Computed values

DFT-r2SCAN gives ScBeCF (P$\bar{3}$m1) a net moment of 0.00 μB per atom.

DFT-PBE gives Ga2Si2Te5 (F-43m) a net moment of 0.00 μB per atom.

r²SCAN+rVV10 gives Sr$_2$H$_3$Cl (P$\bar{3}$m1) a net moment of 0.00 μB per atom.

DFT-r2SCAN predicts that strontium disilicide (P6$_3$/mmc) has a net moment of 0.00 μB per atom.

r²SCAN+rVV10 predicts that AlSbBr$_6$ (Cm) has a net moment of 0.00 μB per atom.

r²SCAN+rVV10 predicts that TlAlCrF$_7$ (Cmcm) has a net moment of 0.00 μB per atom.

DFT-r2SCAN predicts that CsRbPtAs$_2$ (Cmcm) has a net moment of 0.00 μB per atom.

DFT-r2SCAN predicts that Li$_3$Ni$_3$MnO$_8$ (C2/m) (remark: the magnetic order is undecided) has a net moment of 0.13 μB per atom.

DFT-r2SCAN predicts that RbCuFeF7 (I4mm) has a net moment of 0.00 μB per atom.

r²SCAN+rVV10 gives Ba$_2$Lu$_2$S$_5$ (Cmc2$_1$) a net moment of 0.00 μB per atom.

DFT-r2SCAN predicts that LiAuF6 (R-3) has a net moment of 0.00 μB per atom.

DFT-PBE predicts that LiAg$_3$O$_2$ (Ibam) has a net moment of 0.00 μB per atom.

DFT-r2SCAN gives VCoP$_2$ (P$\bar{3}$m1) a net moment of 0.00 μB per atom.

DFT-r2SCAN predicts that Sr$_2$CaAs$_4$ (Fdd2) has a net moment of 0.00 μB per atom.

r²SCAN+U gives Mn2V3O5 (Immm) a net moment of 0.70 μB per atom.

DFT-r2SCAN predicts that Rb$_3$GdF$_6$ (P2$_1$/c) (remark: the magnetic order is undecided) has a net moment of 0.70 μB per atom.

DFT-r2SCAN predicts that Hg$_2$CdO$_2$ (C2/m) has a net moment of 0.00 μB per atom.

DFT-r2SCAN gives Ag$_2$CdO$_4$ (I4$_1$/a) a net moment of 0.00 μB per atom.

DFT-r2SCAN gives La10Pb3I4 (P31m) a net moment of 0.00 μB per atom.

r²SCAN+rVV10 gives NiSc$_7$Br$_{12}$ (R$\bar{3}$) (remark: the magnetic order is undecided) a net moment of 0.05 μB per atom.

DFT-PBE gives double perovskite LiBa$_2$ReO$_6$ a net moment of 0.00 μB per atom.

DFT-PBE predicts that ReON (R3m) has a net moment of 0.00 μB per atom.

DFT-PBE predicts that Ca$_3$Fe$_2$O$_6$ (I4/mmm) has a net moment of 0.00 μB per atom.

r²SCAN+rVV10 gives copper dibromide (P2$_1$/c) a net moment of 0.00 μB per atom.